Calculated properties

According to HSE06, Mn on Hf's site in HfZrO4 (Pc) (polar orthorhombic phase, Hf and Zr in alternate (001) planes, charge -1, spin 2, about C1 symmetry, nucleus: O with 2 Zr at 1.97 to 2.09 Å and 1 Mn at 2.12 Å, 2.12 Å from the atom with the most spin) has a l = 1 component of the spin population in the atom's PAW sphere of 0.053 electrons.
According to HSE06, the O_i–Cl_O center in α-Al2O3 (charge 0, spin 1/2, about C1 symmetry, nucleus: O with 4 Al at 1.78 to 2.03 Å, 2.2 Å from the atom with the most spin) (remark: this charge is never the stable one) has a l = 1 component of the spin population in the atom's PAW sphere of 0.027 electrons.
At the HSE06 level, the Zr_Hf–La_Hf center in monoclinic HfO2 (charge +2, spin 3/2, about C1 symmetry, nucleus: O with 1 Zr at 2.05 Å, 1 Hf at 2.22 Å, 1 O at 2.31 Å and 1 La at 2.36 Å, 5.96 Å from the atom with the most spin) shows a l = 1 component of the spin population in the atom's PAW sphere of 0.436 electrons.
According to HSE06, the Si_B–Be_B center in h-BN (at the measured lattice, charge +1, spin 1/2, about C1 symmetry, nucleus: N with 3 B at 1.43 to 1.46 Å, 2.44 Å from the atom with the most spin) has a l = 1 component of the spin population in the atom's PAW sphere of 0.036 electrons.